Calculations on tetragonal TaAuAg (110) (space group P4/nmm, no. 129) (4.0 Å film) with HSE06 yield a density of electronic states g(E) within roughly 0.2 eV on either side of the Fermi level of 0.455 states/eV per atom.

Calculations on an O_B center (site 1 of 3) in tetragonal yttrium tetraboride (space group P4/mbm, no. 127) (1 in 32) with r²SCAN yield a substitution energy of 1.03 eV.

Calculations on Lu substituting for Zr (site 2 of 2) in CaZrGeO5 (space group P-1) (1 in 4) with PBEsol yield a computed widest band gap in the vicinity of the Fermi level of 3.728 eV and a computed highest occupied to lowest unoccupied eigenvalue gap of 0.000 eV.

With HSE06, we obtain for rhombohedral BaMoF6 (11-20) (space group R-3m, no. 166) (11.2 Å film) a CBM depth below vacuum of 4.97 eV.

Calculations on tetragonal HfTiAg2 (110) (space group P4mm, no. 99) (7.1 Å film) with HSE06 yield a density of electronic states g(E) within roughly 0.2 eV on either side of the Fermi level of 0.686 states/eV per atom.

With r2SCAN+rVV10, we obtain for a Ni_Pd center (site 3 of 5) in tetragonal TaPd14Cu (space group P4/mmm, no. 123) (1 in 28) a density of electronic states g(E) within roughly 0.4 eV on either side of the Fermi level of 0.913 states/eV per atom, a spin polarization around the Fermi energy of -7.03 %, a total magnetic moment per cell of 2.1 Bohr magnetons and a maximum local spin moment of 1.211 Bohr magnetons.

With SevenNet-l3i5 (machine-learned potential), we obtain for a V_Ti^× center (6-fold site) in monoclinic Ti10CuSb5 (space group C2, no. 5) (32-atom cell, from the pure elements) a formation enthalpy of 1.17 eV.

Calculations on a Pd_Ni^× center in monoclinic Pt4Pd3Ni (space group C2/m, no. 12) (32-atom cell) with PBEsol yield a density of electronic states g(E) within roughly 0.4 eV on either side of the Fermi level of 1.529 states/eV per atom, a spin polarization around the Fermi energy of -12.66 %, a total magnetic moment per cell of 5.481 Bohr magnetons and a maximum local spin moment of 0.754 Bohr magnetons.

Calculations on Ta6VMo5C2N6 (space group Cm) (close pair) with HISS (remark: doubtful: it includes the strain energy of another functional's geometry) yield an E_int of the pair (< 0 for attraction) of -0.907 eV.

Calculations on CoAg2CuSn4 (space group P2/m) with r²SCAN yield a density of electronic states g(E) within roughly 0.4 eV on either side of the Fermi level of 0.486 states/eV per atom.

With optB86b-vdW, we obtain for a Te_P center in tetragonal YNiP2 (space group I-4m2, no. 119) (1 in 18) a density of electronic states g(E) within roughly 0.4 eV on either side of the Fermi level of 0.318 states/eV per atom.

Calculations on BaPdO3 (space group P63mc) with HISS yield a computed smallest valence-to-conduction band gap at the same k-point of 4.569 eV.

With HSE06, we obtain for the (0001) surface of Sc6Sn2O (space group P-3m1) (15.3 Å film) a density of electronic states g(E) within roughly 0.2 eV on either side of the Fermi level of 0.778 states/eV per atom.

Calculations on tetragonal InAsS4 (space group I-4, no. 82) with HSE06 yield a computed widest band gap in the vicinity of the Fermi level of 3.078 eV and a computed highest occupied to lowest unoccupied eigenvalue gap of 3.078 eV.

Calculations on an As_O center (3-fold site) in sodalite-type C4A3 (1 in 26) with HSE06 yield a computed widest band gap in the vicinity of the Fermi level of 2.273 eV, a computed highest occupied to lowest unoccupied eigenvalue gap of 2.273 eV, a total magnetic moment per cell of 1 Bohr magnetons and a maximum local spin moment of 0.381 Bohr magnetons.

Calculations on monoclinic CoPt2Ni4 (space group C2/m, no. 12) with EAM (force field) yield an average volume per atom of 11.8 Å³/atom.

With optB88-vdW, we obtain for a Mo_Ta center in tetragonal TaNb2Al (space group P4/mmm, no. 123) (1 in 8) a density of electronic states g(E) within roughly 0.4 eV on either side of the Fermi level of 0.728 states/eV per atom.

Calculations on cubic FeCo7 (space group Fm-3m, no. 225) with LDA yield a density of electronic states g(E) within roughly 0.4 eV on either side of the Fermi level of 1.278 states/eV per atom, a spin polarization around the Fermi energy of -42.58 % and a maximum local spin moment of 2.559 Bohr magnetons.

With PBEsol, we obtain for orthorhombic La2In (001) (space group Pnma, no. 62) (19.5 Å film) (remark: doubtful: the cells may differ in a second way, such as a distortion that only some of them made, so their differences needn't come from the stated change) a γ_surf of 0.98 J m-2.

Calculations on orthorhombic BaCu2Si (100) (space group Pmmn, no. 59) (4.2 Å film) with GAM (remark: doubtful: it includes the strain energy of another functional's geometry) yield a γ_surf of 0.75 J m-2.

With r²SCAN, we obtain for the (10-10) surface of Li3NdBi2 (space group P-3m1) (4.0 Å film) a density of electronic states g(E) within roughly 0.2 eV on either side of the Fermi level of 0.595 states/eV per atom and a maximum local spin moment of 3.106 Bohr magnetons.

With HSE06, we obtain for cubic VWMoRu (space group F-43m, no. 216) a density of electronic states g(E) within roughly 0.4 eV on either side of the Fermi level of 0.764 states/eV per atom.

Calculations on B substituting for N (next to 3 Mo and 3 Zr) in ZrMoN2 (space group Pnma) (1 in 16) with r²SCAN yield a lattice constant a of 5.542 Å, a lattice parameter b of 3.075 Å, a cell length c of 10.44 Å, a doped-site bond distance d_avg, averaged over the 6 nearest neighbours of 2.249 Å and a relative change in volume per atom of 0.963 %.

Calculations on the (111) surface of RuIr3 (space group Pm-3m) (6.6 Å film) with r²SCAN yield a work function φ of 5.22 eV.

With DD-r2SCANH, we obtain for a Nb_Ti center in orthorhombic Zr2TiGeO8 (space group C222, no. 21) (1 in 4) (remark: doubtful: the result may owe much to the strain of another method's geometry) a computed widest band gap in the vicinity of the Fermi level of 3.638 eV and a computed highest occupied to lowest unoccupied eigenvalue gap of 1.109 eV.

With MACE-MPA-0 (machine-learned potential), we obtain for Co3Pt4Cu (space group P4/mmm) an isotropic shear modulus μ (Hill approximation) of 97.39 GPa, an isotropic Young's modulus in the Voigt–Reuss–Hill (VRH) scheme of 254.8 GPa, a C11 of 396.1 GPa, a C12 of 106.9 GPa, a C13 of 176.3 GPa and a C33 of 286.1 GPa.

With PBEsol, we obtain for In3Ga2P2Sb3 (space group R3m) a B0 of 52 GPa.

With r²SCAN, we obtain for a Ge_Pd center in delta-Pd2Al3 (space group P-3m1, no. 164) (5.56% Ge) a lattice constant a of 4.233 Å, a cell length c of 5.157 Å, a doped-site bond distance d_avg, averaged over the 11 nearest neighbours of 2.769 Å and a relative change in volume per atom of 0.686 %.

With r2SCAN+D3(BJ), we obtain for a sheet of rhombohedral cadmium dichloride (space group R-3m, no. 166) (3 layers) a ⟨dNN⟩ of 2.643 Å, a vertical height h between the lowest and highest atoms of 14.65 Å and a mean spacing of neighbouring layers of 5.878 Å.

Calculations on a C_i^× center in tetragonal TiNbZn2 (space group P4/mmm, no. 123) (32-atom cell, from the pure elements) with PET-MAD-S 1.6 (machine-learned potential) yield a formation enthalpy of -0.27 eV.

Calculations on a neutral Ge-on-Pd antisite (14-fold site) in La2Pd5Ge2 (space group P4/mmm) (36-atom cell) with HSE06 yield a density of electronic states g(E) within roughly 0.4 eV on either side of the Fermi level of 0.314 states/eV per atom.

With HSEsol, we obtain for Hf3NiO (space group Cmcm) a computed Eg of 0.00 eV.